CaCu$_{4}$Zn in F$\bar{4}$3m / r2SCAN / unscreened plasma energy of the conduction electrons: 5.43 eV / lowest plasmon frequency: 9.72 eV / Q$_{LSP}$ (−ε′/ε″) at 633 nm: 0.37 / total solar absorptance of an opaque surface: 33 % / VLT (10 nm film): 27 % / mean interband ε″ (800–2500 nm): 28
Ge$_{2}$RhY$_{2}$ in C2/m / r2SCAN / reflectivity at 450 nm: 43 % / reflectivity at 550 nm: 42 % / reflectivity at 633 nm: 46 % / reflectivity at 650 nm: 47 %
Ca$_{2}$LaO$_{6}$Ru in P$\bar{1}$ / r2SCAN / effective mass of electrons: 2.00 mₑ
Sc3CNS in P-3m1 / r2SCAN / bulk modulus B: 148 GPa
NbW in P4/nmm / r2SCAN / imaginary part of the interband dielectric function at 0.5 eV: 69 / imaginary part of the interband dielectric function at 0.75 eV: 40 / imaginary part of the interband dielectric function at 1 eV: 25 / imaginary part of the interband dielectric function at 1.25 eV: 22 / imaginary part of the interband dielectric function at 1.5 eV: 25 / imaginary part of the interband dielectric function at 2 eV: 23
BiLaPd$_{2}$Sn in P4/nmm / r2SCAN / electric field gradient V$_{zz}$ at La: 1.30 ×10²¹ V/m² / asymmetry parameter of the electric field gradient at La: 0.00 / abs(C$_{Q}$) for La: 6.49 MHz / highest zero-field quadrupole resonance frequency of the La nuclei: 1.39 MHz / electric field gradient V$_{zz}$ at Sn: -13.4 ×10²¹ V/m² / asymmetry parameter of the electric field gradient at Sn: 0.00
Mg$_{3}$Sb in I4/mmm, 121Sb Mössbauer resonance / r2SCAN / isomer shift (IS) at the Sb site relative to InSb: -0.14 mm/s / quadrupole coupling eQV_zz at the Sb site: -1.28 mm/s / electric field gradient V$_{zz}$ at Sb: 2.93 ×10²¹ V/m² / asymmetry parameter of the electric field gradient at Sb: 0.00
rock-salt PbTe / HSE06 + spin-orbit coupling / m*$_{DOS}$ (electrons): 0.15 mₑ / effective conduction band density of states (300 K): 1.4e+18 cm⁻³